Relaxed structures from a DFT study of these cases:
- H2 adsorbed on amorphous Al2O3 with 7.2 OH per nm², carrying the product of O-H* + MoOF4 → O-MoOF3* + HF
- the reaction MoOF3* + H2 → MoHOF2* + HF on amorphous Al2O3 with 7.2 OH per nm², carrying the product of O-H* + MoOF4 → O-MoOF3* + HF
- the reaction MoOF3* + H2 → MoHF3(OH)* on amorphous Al2O3 with 7.2 OH per nm², carrying the product of O-H* + MoOF4 → O-MoOF3* + HF

They can include metastable forms and reference structures, such as a clean host or a free molecule. Learned potentials proposed many of the starting structures, and made any amorphous part.

A slab (Al36F3H15MoO62), relaxed in r2SCAN+rVV10 with the first 52 atoms held:
117
Lattice="10.3634 0 0 -0.0736 10.699 0 0 0 30" pbc="T T F"
H 0.559 4.656 6
H 9.607 0.713 6.199
H 5.632 10.403 6.731
O 0.467 5.129 6.829
O 9.748 10.666 6.761
H 9.216 6.821 7.071
O 5.081 10.394 7.52
H 5.85 3.325 7.611
H 1.074 0.032 7.696
O 8.667 6.339 7.703
O 9.895 2.857 7.856
O 7.309 9.059 7.923
O 7.394 1.112 8.008
O 5.21 2.731 8.013
O 2.407 3.369 8.13
Al 9.449 4.684 8.081
Al 1.776 5.05 8.104
O 2.843 6.349 8.106
Al 8.641 10.293 8.097
O 1.708 0.529 8.281
Al 1.059 2.227 8.485
Al 5.694 1.061 8.626
O 7.882 4.029 8.639
O 9.609 8.793 8.656
Al 8.473 2.212 8.85
Al 5.698 9.097 8.78
Al 8.071 7.672 8.858
O 3.776 9.044 9.201
Al 3.864 3.176 9.336
O 0.419 4.942 9.326
O 9.387 0.712 9.424
Al 3.141 7.388 9.432
O 4.031 1.361 9.509
O 6.329 7.542 9.528
Al 2.936 10.63 9.5
O 5.972 10.427 9.972
Al 6.879 4.149 10.114
O 0.801 2.328 10.245
O 5.134 4.168 10.174
Al 10.305 8.272 10.16
O 1.593 7.613 10.329
O 9.011 7.104 10.36
O 7.605 2.534 10.503
O 2.728 4.054 10.619
Al 0.226 0.58 10.739
O 4.096 6.629 10.674
Al 0.954 4.024 10.781
O 1.936 10.629 10.955
O 7.274 5.504 11.122
Al 5.875 6.843 11.183
O 9.971 9.604 11.252
Al 4.009 4.947 11.604
Al 5.888 10.12 11.637
Al 8.892 5.935 11.704
O 10.069 4.563 11.96
Al 8.024 1.808 12.097
Al 1.988 7.282 12.081
O 9.745 1.309 12.216
O 6.366 8.448 12.188
O 4.386 10.546 12.477
O 6.882 0.548 12.582
O 2.473 5.654 12.568
O 5.235 5.973 12.621
O 0.278 7.44 12.679
Al 2.553 10.407 12.684
O 4.481 3.607 12.813
Al 10.097 9.149 12.902
O 2.756 8.528 13.064
O 2.288 1.477 13.207
O 7.608 3.095 13.21
O 8.62 5.93 13.516
O 0.904 10.231 13.525
Al 0.419 1.213 13.752
Al 3.488 2.544 13.79
Al 5.999 3.349 13.8
Al 9.703 4.376 13.828
Al 7.06 8.517 13.865
O 8.809 8.623 13.95
Al 5.333 0.238 14.023
Al 2.255 5.41 14.298
Al 5.13 6.159 14.324
O 0.163 2.889 14.363
O 5.05 1.917 14.492
Al 9.949 7.066 14.468
O 0.555 5.535 14.561
H 1.617 3.346 14.845
O 2.564 3.719 14.8
O 6.489 7.156 14.799
O 6.573 9.982 14.789
O 9.347 0.824 14.893
O 6.031 4.729 14.93
O 3.489 6.564 14.888
Al 2.839 8.376 14.937
O 3.81 10.068 14.856
Al 7.64 5.651 15.105
O 0.979 8.066 15.19
O 8.636 4.174 15.379
Al 9.142 2.497 15.637
Al 7.985 10.635 15.677
F 1.624 1.041 15.789
H 3.731 10.269 15.805
O 8.845 6.774 15.942
H 0.815 8.435 16.068
O 7.625 1.6 16.332
H 8.546 7.62 16.343
O 3.046 8.668 16.672
O 8.376 9.395 16.818
H 6.924 1.908 16.909
O 10.251 2.374 17.101
H 2.938 7.971 17.317
H 9.041 9.586 17.485
Mo 1.2 1.326 17.66
F 3.074 1.443 17.691
O 0.499 10.499 17.963
F 1.286 2.049 19.358
H 6.083 4.147 21.704
H 6.536 3.593 21.898

A slab (Al36F3H15MoO62), relaxed in r2SCAN+rVV10 with the first 52 atoms held:
117
Lattice="10.3634 0 0 -0.0736 10.699 0 0 0 30" pbc="T T F"
H 0.559 4.656 6
H 9.607 0.713 6.199
H 5.632 10.403 6.731
O 0.467 5.129 6.829
O 9.748 10.666 6.761
H 9.216 6.821 7.071
O 5.081 10.394 7.52
H 5.85 3.325 7.611
H 1.074 0.032 7.696
O 8.667 6.339 7.703
O 9.895 2.857 7.856
O 7.309 9.059 7.923
O 7.394 1.112 8.008
O 5.21 2.731 8.013
O 2.407 3.369 8.13
Al 9.449 4.684 8.081
Al 1.776 5.05 8.104
O 2.843 6.349 8.106
Al 8.641 10.293 8.097
O 1.708 0.529 8.281
Al 1.059 2.227 8.485
Al 5.694 1.061 8.626
O 7.882 4.029 8.639
O 9.609 8.793 8.656
Al 8.473 2.212 8.85
Al 5.698 9.097 8.78
Al 8.071 7.672 8.858
O 3.776 9.044 9.201
Al 3.864 3.176 9.336
O 0.419 4.942 9.326
O 9.387 0.712 9.424
Al 3.141 7.388 9.432
O 4.031 1.361 9.509
O 6.329 7.542 9.528
Al 2.936 10.63 9.5
O 5.972 10.427 9.972
Al 6.879 4.149 10.114
O 0.801 2.328 10.245
O 5.134 4.168 10.174
Al 10.305 8.272 10.16
O 1.593 7.613 10.329
O 9.011 7.104 10.36
O 7.605 2.534 10.503
O 2.728 4.054 10.619
Al 0.226 0.58 10.739
O 4.096 6.629 10.674
Al 0.954 4.024 10.781
O 1.936 10.629 10.955
O 7.274 5.504 11.122
Al 5.875 6.843 11.183
O 9.971 9.604 11.252
Al 4.009 4.947 11.604
Al 5.886 10.121 11.638
Al 8.892 5.934 11.704
O 10.07 4.563 11.96
Al 8.022 1.808 12.097
Al 1.989 7.283 12.081
O 9.744 1.309 12.215
O 6.365 8.448 12.187
O 4.385 10.547 12.482
O 6.882 0.547 12.581
O 2.474 5.655 12.567
O 5.235 5.973 12.62
O 0.28 7.441 12.679
Al 2.552 10.407 12.683
O 4.48 3.607 12.814
Al 10.099 9.15 12.903
O 2.756 8.529 13.065
O 2.288 1.476 13.211
O 7.607 3.093 13.211
O 8.621 5.931 13.515
O 0.905 10.233 13.526
Al 0.418 1.216 13.748
Al 3.488 2.544 13.793
Al 5.999 3.348 13.802
Al 9.707 4.378 13.828
Al 7.062 8.516 13.862
O 8.811 8.623 13.949
Al 5.334 0.236 14.029
Al 2.256 5.411 14.298
Al 5.131 6.159 14.323
O 0.163 2.89 14.362
O 5.05 1.916 14.494
Al 9.95 7.067 14.467
O 0.557 5.537 14.561
O 2.568 3.721 14.802
O 6.49 7.156 14.797
O 6.579 9.981 14.786
O 9.357 0.822 14.897
H 1.624 3.348 14.855
O 6.031 4.73 14.929
O 3.49 6.565 14.887
Al 2.84 8.375 14.939
O 3.823 10.055 14.867
Al 7.64 5.651 15.103
O 0.977 8.068 15.189
O 8.637 4.177 15.376
Al 9.141 2.499 15.633
Al 7.989 10.636 15.674
F 1.655 1.067 15.824
H 3.761 10.243 15.82
O 8.845 6.774 15.941
H 0.816 8.438 16.066
O 7.625 1.603 16.319
H 8.545 7.619 16.342
O 3.04 8.658 16.677
O 8.368 9.396 16.821
H 6.926 1.89 16.908
O 10.239 2.387 17.104
H 2.916 7.96 17.318
H 9.036 9.586 17.485
H 5.571 10.325 17.591
Mo 1.182 1.343 17.682
H 5.196 0.196 17.764
F 3.05 1.515 17.764
O 0.494 10.506 17.957
F 1.212 2.041 19.394

A slab (Al36F3H13MoO62), relaxed in r2SCAN+rVV10 with the first 52 atoms held:
115
Lattice="10.3634 0 0 -0.0736 10.699 0 0 0 30" pbc="T T F"
H 0.559 4.656 6
H 9.607 0.713 6.198
H 5.632 10.403 6.731
O 0.467 5.129 6.828
O 9.748 10.666 6.761
H 9.216 6.821 7.071
O 5.081 10.394 7.52
H 5.85 3.325 7.611
H 1.074 0.032 7.696
O 8.667 6.339 7.703
O 9.895 2.857 7.856
O 7.309 9.059 7.923
O 7.394 1.112 8.008
O 5.21 2.731 8.013
O 2.407 3.369 8.13
Al 9.449 4.684 8.081
Al 1.776 5.05 8.104
O 2.843 6.349 8.106
Al 8.641 10.293 8.097
O 1.708 0.529 8.281
Al 1.059 2.227 8.485
Al 5.694 1.061 8.626
O 7.882 4.029 8.639
O 9.609 8.793 8.656
Al 8.473 2.212 8.85
Al 5.698 9.097 8.78
Al 8.071 7.672 8.858
O 3.776 9.044 9.201
Al 3.864 3.176 9.336
O 0.419 4.942 9.326
O 9.387 0.712 9.424
Al 3.141 7.388 9.432
O 4.031 1.361 9.509
O 6.329 7.542 9.528
Al 2.936 10.63 9.5
O 5.972 10.427 9.972
Al 6.879 4.149 10.114
O 0.801 2.328 10.245
O 5.134 4.168 10.174
Al 10.305 8.272 10.16
O 1.593 7.613 10.329
O 9.011 7.104 10.36
O 7.605 2.534 10.503
O 2.728 4.054 10.619
Al 0.226 0.58 10.739
O 4.096 6.629 10.674
Al 0.954 4.024 10.782
O 1.936 10.629 10.955
O 7.274 5.504 11.122
Al 5.875 6.843 11.183
O 9.971 9.604 11.252
Al 4.009 4.947 11.604
Al 5.88 10.12 11.634
Al 8.894 5.932 11.704
O 10.086 4.581 11.965
Al 8.01 1.809 12.094
Al 1.997 7.286 12.086
O 9.728 1.306 12.196
O 6.359 8.447 12.182
O 4.382 10.568 12.47
O 6.878 0.541 12.586
O 2.484 5.651 12.592
O 5.231 5.968 12.624
O 0.293 7.457 12.695
Al 2.555 10.43 12.693
O 4.498 3.567 12.75
Al 10.109 9.168 12.911
O 2.756 8.549 13.056
O 2.273 1.517 13.247
O 7.595 3.082 13.214
O 8.645 5.949 13.516
O 0.909 10.268 13.529
Al 0.396 1.256 13.712
Al 3.502 2.567 13.791
Al 5.99 3.364 13.783
Al 9.748 4.402 13.849
Al 7.063 8.519 13.852
Al 5.343 0.257 14.012
O 8.811 8.649 13.956
O 0.104 2.886 14.339
Al 2.281 5.448 14.329
Al 5.128 6.173 14.327
O 5.054 1.929 14.498
Al 9.962 7.083 14.474
O 0.586 5.553 14.597
O 6.499 7.16 14.789
O 6.561 9.972 14.78
O 3.774 10.121 14.834
O 9.382 0.797 14.903
O 2.922 3.879 14.887
O 6.028 4.739 14.92
O 3.501 6.639 14.891
Al 2.842 8.414 14.933
Al 7.643 5.663 15.095
O 0.982 8.097 15.186
O 8.632 4.202 15.374
Al 9.095 2.499 15.563
Al 7.989 10.629 15.649
H 3.665 10.34 15.775
H 2.998 3.703 15.855
O 8.852 6.789 15.939
H 0.837 8.434 16.079
F 1.958 1.433 16.249
O 7.559 1.603 16.212
H 8.556 7.628 16.352
H 6.809 1.936 16.706
O 3.03 8.721 16.67
O 8.369 9.42 16.831
O 10.042 2.364 17.137
H 3.007 8.012 17.31
F 2.985 3.32 17.387
H 8.803 9.645 17.655
Mo 1.317 2.392 17.771
F 1.067 3.913 18.805
O 1.437 1.209 18.938

A slab (Al36F2H14MoO62), relaxed in r2SCAN+rVV10 with the first 52 atoms held:
115
Lattice="10.3634 0 0 -0.0736 10.699 0 0 0 30" pbc="T T F"
H 0.559 4.656 6
H 9.607 0.713 6.198
H 5.632 10.403 6.731
O 0.467 5.129 6.828
O 9.748 10.666 6.761
H 9.216 6.821 7.071
O 5.081 10.394 7.52
H 5.85 3.325 7.611
H 1.074 0.032 7.696
O 8.667 6.339 7.703
O 9.895 2.857 7.856
O 7.309 9.059 7.923
O 7.394 1.112 8.008
O 5.21 2.731 8.013
O 2.407 3.369 8.13
Al 9.449 4.684 8.081
Al 1.776 5.05 8.104
O 2.843 6.349 8.106
Al 8.641 10.293 8.097
O 1.708 0.529 8.281
Al 1.059 2.227 8.485
Al 5.694 1.061 8.626
O 7.882 4.029 8.639
O 9.609 8.793 8.656
Al 8.473 2.212 8.85
Al 5.698 9.097 8.78
Al 8.071 7.672 8.858
O 3.776 9.044 9.201
Al 3.864 3.176 9.336
O 0.419 4.942 9.326
O 9.387 0.712 9.424
Al 3.141 7.388 9.432
O 4.031 1.361 9.509
O 6.329 7.542 9.528
Al 2.936 10.63 9.5
O 5.972 10.427 9.972
Al 6.879 4.149 10.114
O 0.801 2.328 10.245
O 5.134 4.168 10.174
Al 10.305 8.272 10.16
O 1.593 7.613 10.329
O 9.011 7.104 10.36
O 7.605 2.534 10.503
O 2.728 4.054 10.619
Al 0.226 0.58 10.739
O 4.096 6.629 10.674
Al 0.954 4.024 10.782
O 1.936 10.629 10.955
O 7.274 5.504 11.122
Al 5.875 6.843 11.183
O 9.971 9.604 11.252
Al 4.009 4.947 11.604
Al 5.886 10.116 11.634
Al 8.893 5.934 11.707
O 10.071 4.562 11.964
Al 8.009 1.812 12.094
Al 1.987 7.28 12.079
O 9.73 1.312 12.208
O 6.365 8.447 12.187
O 4.384 10.553 12.461
O 6.876 0.547 12.582
O 2.47 5.652 12.565
O 5.235 5.97 12.62
O 0.279 7.44 12.682
Al 2.556 10.408 12.698
O 4.472 3.607 12.816
Al 10.102 9.148 12.903
O 2.752 8.527 13.06
O 2.275 1.482 13.227
O 7.595 3.096 13.204
O 8.625 5.932 13.518
O 0.899 10.242 13.532
Al 0.398 1.227 13.72
Al 3.482 2.548 13.801
Al 5.992 3.354 13.803
Al 9.713 4.38 13.837
Al 7.061 8.517 13.864
O 8.81 8.629 13.949
Al 5.335 0.246 14.009
Al 2.257 5.414 14.297
Al 5.131 6.162 14.323
O 0.165 2.886 14.369
O 5.047 1.92 14.495
Al 9.951 7.072 14.479
O 0.56 5.544 14.568
O 2.584 3.734 14.817
O 6.491 7.156 14.794
O 6.566 9.984 14.78
O 3.776 10.097 14.812
O 9.387 0.814 14.924
H 1.656 3.352 14.917
O 6.029 4.731 14.933
O 3.489 6.569 14.879
Al 2.844 8.375 14.934
Al 7.641 5.65 15.104
O 0.982 8.078 15.204
O 8.638 4.174 15.373
Al 9.159 2.501 15.656
H 3.648 10.33 15.747
Al 7.987 10.631 15.666
O 8.839 6.777 15.943
F 1.902 1.157 16.034
H 0.791 8.525 16.041
O 7.619 1.601 16.302
H 8.529 7.622 16.34
O 3.121 8.684 16.648
O 8.341 9.384 16.81
H 6.918 1.908 16.878
O 10.232 2.422 17.126
H 2.9 8.044 17.323
H 9.075 9.543 17.414
Mo 1.044 1.233 17.75
O 0.518 10.304 17.786
H 2.689 1.582 18.085
F 0.937 1.668 19.541

A slab (Al36F3H15MoO62), relaxed in r2SCAN+rVV10 with the first 52 atoms held:
117
Lattice="10.3634 0 0 -0.0736 10.699 0 0 0 30" pbc="T T F"
H 0.559 4.656 6
H 9.607 0.713 6.199
H 5.632 10.403 6.731
O 0.467 5.129 6.829
O 9.748 10.666 6.761
H 9.216 6.821 7.071
O 5.081 10.394 7.52
H 5.85 3.325 7.611
H 1.074 0.032 7.696
O 8.667 6.339 7.703
O 9.895 2.857 7.856
O 7.309 9.059 7.923
O 7.394 1.112 8.008
O 5.21 2.731 8.013
O 2.407 3.369 8.13
Al 9.449 4.684 8.081
Al 1.776 5.05 8.104
O 2.843 6.349 8.106
Al 8.641 10.293 8.097
O 1.708 0.529 8.281
Al 1.059 2.227 8.485
Al 5.694 1.061 8.626
O 7.882 4.029 8.639
O 9.609 8.793 8.656
Al 8.473 2.212 8.85
Al 5.698 9.097 8.78
Al 8.071 7.672 8.858
O 3.776 9.044 9.201
Al 3.864 3.176 9.336
O 0.419 4.942 9.326
O 9.387 0.712 9.424
Al 3.141 7.388 9.432
O 4.031 1.361 9.509
O 6.329 7.542 9.528
Al 2.936 10.63 9.5
O 5.972 10.427 9.972
Al 6.879 4.149 10.114
O 0.801 2.328 10.245
O 5.134 4.168 10.174
Al 10.305 8.272 10.16
O 1.593 7.613 10.329
O 9.011 7.104 10.36
O 7.605 2.534 10.503
O 2.728 4.054 10.619
Al 0.226 0.58 10.739
O 4.096 6.629 10.674
Al 0.954 4.024 10.781
O 1.936 10.629 10.955
O 7.274 5.504 11.122
Al 5.875 6.843 11.183
O 9.971 9.604 11.252
Al 4.009 4.947 11.604
Al 5.888 10.12 11.637
Al 8.892 5.935 11.704
O 10.069 4.564 11.96
Al 8.024 1.808 12.098
Al 1.988 7.282 12.081
O 9.745 1.308 12.217
O 6.366 8.448 12.188
O 4.386 10.546 12.476
O 6.881 0.548 12.582
O 2.472 5.653 12.567
O 5.235 5.973 12.621
O 0.278 7.441 12.679
Al 2.553 10.406 12.684
O 4.481 3.608 12.812
Al 10.096 9.15 12.902
O 2.756 8.527 13.064
O 2.288 1.477 13.205
O 7.609 3.095 13.21
O 8.62 5.93 13.516
O 0.905 10.23 13.526
Al 0.42 1.213 13.754
Al 3.488 2.544 13.789
Al 5.999 3.35 13.8
Al 9.703 4.377 13.827
Al 7.06 8.517 13.865
Al 5.333 0.239 14.022
O 8.809 8.624 13.95
Al 2.255 5.409 14.297
Al 5.13 6.16 14.324
O 0.161 2.89 14.363
O 5.051 1.918 14.491
Al 9.95 7.066 14.467
O 0.555 5.535 14.561
H 1.617 3.346 14.845
O 2.564 3.718 14.8
O 6.49 7.156 14.799
O 6.572 9.982 14.788
O 9.345 0.824 14.892
O 6.031 4.73 14.929
O 3.488 6.563 14.887
Al 2.842 8.374 14.936
O 3.809 10.069 14.855
Al 7.64 5.652 15.105
O 0.98 8.065 15.193
O 8.636 4.176 15.379
Al 9.14 2.498 15.634
Al 7.983 10.636 15.676
F 1.616 1.043 15.779
H 3.733 10.263 15.806
O 8.846 6.775 15.942
H 0.811 8.439 16.067
O 7.623 1.602 16.332
H 8.547 7.621 16.342
O 3.059 8.667 16.669
O 8.376 9.396 16.818
H 6.92 1.91 16.905
O 10.248 2.371 17.099
H 2.919 7.978 17.316
H 9.035 9.592 17.489
Mo 1.199 1.323 17.652
F 3.072 1.444 17.676
O 0.501 10.495 17.954
F 1.289 2.045 19.351
H 6.041 4.26 21.595
H 6.567 3.768 21.771
